First-principles data

Within PBE, substitutional fluorine on the oxygen site (FO) (next to 1 Zr) in PZT 50/50 [P4mm, no. 99] (1 in 24) is found to have a substitutional energy of -0.3 eV. A neutral O vacancy (site 4 of 6) in Pb3ZrTi2O9 [P4mm] (30-atom cell) was studied in PBE, where its mean radial shift ⟨Δr⟩ of the defect's first neighbours (negative if inward) equals 0.086 Å and its displacement d<sub>max</sub> of the most displaced host atom equals 0.086 Å. yttrium nickel borocarbide [I4/mmm, no. 139] was studied in PBE, where its DOS near E<sub>F</sub> (about ±0.4 eV) equals 0.389 states/eV per atom. Within PBEsol, a neutral Al-on-Rh antisite in Ru3RhAl4 [Im-3m] (32-atom cell) (remark: doubtful) is found to have a DOS near E<sub>F</sub> (about ±0.4 eV) of 0.633 states/eV per atom. Within EAM (force field), CoNiCu [C2/m] is found to have a VRH shear modulus G of 70.33 GPa, a VRH Young's modulus of 183.2 GPa, a Poisson's ratio (Voigt–Reuss–Hill average) of 0.303, a longitudinal wave speed c<sub>L</sub> in a polycrystal of 5.283 km s⁻¹, a polycrystalline transverse sound velocity of 2.810 km s⁻¹ and a Debye temperature from elastic constants of 417.1 K. SnSSe [C2/m] was studied in PBE+D3(BJ), where its mean interlayer distance equals 5.938 Å. Within PBE, the (010) surface of TiNbO4 [Cmmm] (13.6 Å film) is found to have a surface energy σ of 0.4 J m-2. Within HSE06@PBE, GeSi<sub>3</sub> (11-20) [R3m, no. 160] (3.9 Å film, hydrogen-capped) is found to have a calculated E<sub>g</sub>^dir of 2.850 eV.